Within DFT-r2SCAN, tetragonal La2 Mn1 Pt4 Si3 in P-4m2 is found to have a minimum Pt–Si interatomic distance of 2.43 Å, a minimum Mn–Pt interatomic distance of 2.53 Å and a minimum La–Pt interatomic distance of 3.27 Å.
monoclinic F6 Na1 Rb5 in C2/m was studied in DFT-r2SCAN, where its minimum Na–F interatomic distance equals 2.49 Å and its minimum Rb–F interatomic distance equals 2.73 Å.
Within DFT-r2SCAN, tetragonal Pd1 Pt1 Zn2 in P4/mmm is found to have a minimum Pd–Zn interatomic distance of 2.64 Å and a minimum Pt–Zn interatomic distance of 2.65 Å.
cubic N1 Ti3 V3 in Fd-3m was studied in DFT-r2SCAN, where its minimum Ti–N interatomic distance equals 2.13 Å and its shortest V–V distance equals 2.47 Å.
tetragonal Co3 Ti2 Zn1 in P4/mmm was studied in DFT-r2SCAN, where its minimum Ti–Co interatomic distance equals 2.51 Å and its minimum Co–Zn interatomic distance equals 2.54 Å.
Within DFT-r2SCAN, cubic Ge1 Pd1 V6 in Pm-3 is found to have a shortest V–V distance of 2.39 Å, a minimum V–Ge interatomic distance of 2.68 Å and a minimum V–Pd interatomic distance of 2.68 Å.
orthorhombic As4 Sc1 Y3 in Cmmm was studied in DFT-r2SCAN, where its minimum Sc–As interatomic distance equals 2.82 Å and its minimum Y–As interatomic distance equals 2.87 Å.
orthorhombic O8 P2 W1 in Pnma was studied in DFT-r2SCAN, where its minimum P–O interatomic distance equals 1.45 Å and its minimum W–O interatomic distance equals 1.68 Å.
Within DFT-r2SCAN, tetragonal Ba2 Ir1 N2 in I4/mmm is found to have a minimum Ir–N interatomic distance of 1.83 Å and a minimum Ba–N interatomic distance of 2.78 Å.
triclinic C14H11ClN4O2S in P-1 was studied in r2SCAN+rVV10, where its minimum H–N interatomic distance equals 1.01 Å, its minimum C–H interatomic distance equals 1.08 Å, its minimum C–N interatomic distance equals 1.31 Å, its shortest C–C distance equals 1.37 Å, its minimum O–S interatomic distance equals 1.44 Å and its minimum C–Cl interatomic distance equals 1.73 Å.
Ba2MgGa2 in Immm was studied in DFT-r2SCAN, where its minimum Mg–Ga interatomic distance equals 2.69 Å and its shortest Ba–Ba distance equals 3.61 Å.
cubic Ga6 Mn1 Tb2 in Fm-3m was studied in DFT-r2SCAN, where its minimum Mn–Ga interatomic distance equals 2.47 Å and its minimum Tb–Ga interatomic distance equals 3.10 Å.
monoclinic Au1 Cl4 Li1 in C2/c was studied in DFT-r2SCAN, where its minimum Au–Cl interatomic distance equals 2.31 Å and its minimum Li–Cl interatomic distance equals 2.47 Å.
Within r2SCAN+rVV10, trigonal Li1 Tb1 Te2 in P-3m1 is found to have a minimum Li–Te interatomic distance of 3.02 Å and a minimum Tb–Te interatomic distance of 3.08 Å.
tetragonal Ni5 Sb1 Zn1 in P4/mmm was studied in DFT-r2SCAN, where its shortest Ni–Ni distance equals 2.48 Å, its minimum Ni–Zn interatomic distance equals 2.48 Å and its minimum Ni–Sb interatomic distance equals 2.55 Å.
monoclinic Cu1 Rb1 S2 Se1 Ti1 in P21/m was studied in DFT-r2SCAN, where its minimum Cu–S interatomic distance equals 2.25 Å, its minimum Ti–S interatomic distance equals 2.36 Å, its minimum Ti–Se interatomic distance equals 2.62 Å and its minimum Rb–S interatomic distance equals 3.35 Å.
PdSbAs in P213 was studied in DFT-r2SCAN, where its minimum Pd–As interatomic distance equals 2.56 Å and its minimum Sb–As interatomic distance equals 2.63 Å.
rhombohedral Be1 Ru3 U2 in R-3m was studied in DFT-r2SCAN, where its minimum Ru–Be interatomic distance equals 2.40 Å and its minimum U–Ru interatomic distance equals 2.70 Å.
triclinic Ag5 Cl2 F5 in P-1 was studied in DFT-r2SCAN, where its minimum Ag–F interatomic distance equals 2.16 Å and its minimum Ag–Cl interatomic distance equals 2.44 Å.
orthorhombic Bi5 La2 Rh3 in Cmc21 was studied in r2SCAN+rVV10, where its minimum Rh–Bi interatomic distance equals 2.71 Å, its minimum La–Rh interatomic distance equals 2.78 Å and its minimum La–Bi interatomic distance equals 3.29 Å.
tetragonal Al2 La1 Ni1 Rh1 in P4/nmm was studied in DFT-r2SCAN, where its minimum Ni–Al interatomic distance equals 2.46 Å, its minimum Rh–Al interatomic distance equals 2.47 Å and its minimum La–Rh interatomic distance equals 3.23 Å.
Sr2AgAu6Ge in C2/m was studied in DFT-r2SCAN, where its minimum Au–Ge interatomic distance equals 2.58 Å, its minimum Ag–Au interatomic distance equals 2.73 Å and its minimum Sr–Au interatomic distance equals 3.25 Å.
Within r2SCAN+rVV10, monoclinic Hg1 Np1 O8 Te2 in C2/m is found to have a minimum Np–O interatomic distance of 1.78 Å, a minimum Te–O interatomic distance of 1.88 Å and a minimum Hg–O interatomic distance of 2.06 Å.
Within DFT-r2SCAN, tetragonal Al2 Cu1 Y6 in P42/mnm is found to have a minimum Y–Cu interatomic distance of 2.96 Å and a minimum Y–Al interatomic distance of 3.13 Å.
Within r2SCAN+rVV10, monoclinic Br2 Cl2 Zr1 in P2/c is found to have a minimum Zr–Br interatomic distance of 2.48 Å and a minimum Zr–Cl interatomic distance of 2.50 Å.
YRh2 in P63/mmc was studied in DFT-r2SCAN, where its shortest Rh–Rh distance equals 2.62 Å and its minimum Y–Rh interatomic distance equals 3.09 Å.
monoclinic I1 Rh1 Te1 in P21/m was studied in r2SCAN+rVV10, where its minimum Rh–Te interatomic distance equals 2.59 Å and its minimum Rh–I interatomic distance equals 2.77 Å.
monoclinic Eu1 S6 Sc3 in P21/m was studied in DFT-r2SCAN, where its minimum Sc–S interatomic distance equals 2.52 Å and its minimum Eu–S interatomic distance equals 2.84 Å.
Within DFT-r2SCAN, orthorhombic Pd1 Pt5 Sc6 in Cmmm is found to have a minimum Sc–Pt interatomic distance of 2.80 Å and a minimum Sc–Pd interatomic distance of 2.85 Å.
monoclinic Ir3 Rb2 S6 in C2/m was studied in DFT-r2SCAN, where its minimum Ir–S interatomic distance equals 2.39 Å and its minimum Rb–S interatomic distance equals 3.27 Å.
orthorhombic Ru3 Y3 Zn8 in Immm was studied in DFT-r2SCAN, where its shortest Zn–Zn distance equals 2.49 Å, its minimum Ru–Zn interatomic distance equals 2.56 Å, its minimum Y–Ru interatomic distance equals 2.94 Å and its minimum Y–Zn interatomic distance equals 3.01 Å.
Within DFT-r2SCAN, tetragonal Mo1 Nb14 Pt1 in P4/mmm is found to have a minimum Nb–Mo interatomic distance of 2.81 Å, a shortest Nb–Nb distance of 2.82 Å and a minimum Nb–Pt interatomic distance of 2.85 Å.